Computed values

Calculations on the (010) surface of TiW3 (Cmmm) (9.0 Å film) with PBEsol yield a surface energy γ of 3.2 J/m^2.

Calculations on the (110) surface of rock-salt ZrN (Fm-3m) (14.5 Å film) with r2SCAN yield a surface energy γ of 2.8 J/m^2.

With PET-OMAD-S (machine-learned potential), we obtain for the (010) surface of Mg2Zn2STe3 (Cm) (10.6 Å film) a surface energy γ of 0.3 J/m^2.

With PBE, we obtain for the (110) surface of thortveitite-type In2Ge2O7 (C2/m) (5.3 Å film) a surface energy γ of 0.8 J/m^2.

With LDA, we obtain for the (111) surface of Ru (No. 225) (13.2 Å thick film) (remark: doubtful: it includes the strain energy of another functional's geometry) a surface energy γ of 2.9 J/m^2.

Calculations on the (112̄0) surface of LaRu₃SiSb (No. 187) (11.5 Å thick film) with PET-OMat-S (machine-learned potential) yield a surface energy γ of 1.4 J/m^2.

Calculations on the (112̄0) surface of CoNiGeSi₃ (No. 160) (5.8 Å thick film) with LDA (remark: doubtful: it includes the strain energy of another functional's geometry) yield a surface energy γ of 1.8 J/m^2.

With MACE-MPA-0+D3(BJ) (machine-learned potential), we obtain for the (100) surface of LaScAl₂O₆ (No. 44) (5.3 Å thick film) (remark: doubtful: the cells may differ in a second way, such as a distortion that only some of them made, so their differences needn't come from the stated change) a surface energy γ of 1.4 J/m^2.

Calculations on the (010) surface of anticotunnite Na₂S (10.8 Å thick film) with PBEsol (remark: doubtful: it includes the strain energy of another functional's geometry) yield a surface energy γ of 0.5 J/m^2.

With PBE, we obtain for the (112̄0) surface of ZnSiN₂ (No. 156) (6.1 Å thick film) a surface energy γ of 1.0 J/m^2.

Calculations on the (11-20) surface of ScGaN2 (P3m1) (6.7 Å film) with PET-MAD-S 1.6 (machine-learned potential) yield a surface energy γ of 1.5 J/m^2.

With PW91, we obtain for the (110) surface of bcc Fe (4.0 Å thick film) a surface energy γ of 2.4 J/m^2. In the lab, Fe (bcc, Im-3m) shows a mean surface energy of 2.1 J/m².

With PET-OMat-S (machine-learned potential), we obtain for the (001) surface of R-MnO₂ (6.9 Å thick film) (remark: not the ground state) a surface energy γ of 0.7 J/m^2.

With PBEsol, we obtain for the (112̄0) surface of Cd₂PCl (No. 156) (4.3 Å thick film) a surface energy γ of 0.2 J/m^2.

With PET-OMAD-S (machine-learned potential), we obtain for the (101̄0) surface of Cd₃Zn₃TeS₂Se₃ (No. 157) (18.9 Å thick film) a surface energy γ of 0.3 J/m^2.

Calculations on the (001) surface of fcc Al (12.1 Å thick film) with PBE yield a surface energy γ of 1.0 J/m^2. Measurements on Al (Fm-3m) find a mean surface energy of 1.14 J/m² (at 23-32% of melting temperature, possibly oxidized surface, void annealing).

With PBEsol, we obtain for the (010) surface of M'-type YTaO₄ (16.6 Å thick film) (remark: doubtful: it includes the strain energy of another functional's geometry) a surface energy γ of 0.8 J/m^2.

Calculations on the (110) surface of MnCoPtNi (No. 25) (6.4 Å thick film) with SevenNet-0 (machine-learned potential) yield a surface energy γ of 1.3 J/m^2.

With PBE, we obtain for the (110) surface of Hf3TiCN3 (P4mm) (11.3 Å film) a surface energy γ of 1.4 J/m^2.

With PBEsol, we obtain for the (101̄0) surface of ZrTa₂C₃ (No. 164) (11.0 Å thick film) a surface energy γ of 4.0 J/m^2.

Calculations on the (101̄0) surface of ordered Al₀.₅Ga₀.₅N (No. 166) (5.1 Å thick film) with PET-OMAD-S+D3(BJ) (machine-learned potential) yield a surface energy γ of 3.0 J/m^2.

Calculations on the (11-20) surface of HfMoN2 (P-6m2) (4.5 Å film) with r2SCAN yield a surface energy γ of 1.7 J/m^2.

Calculations on the (001) surface of rock-salt AlN (10.1 Å thick film) with r2SCAN yield a surface energy γ of 1.6 J/m^2.

Calculations on the (101̄1) surface of ε-TiO (4.7 Å thick film) with r2SCAN (remark: doubtful: it includes the strain energy of another functional's geometry) yield a surface energy γ of 1.7 J/m^2.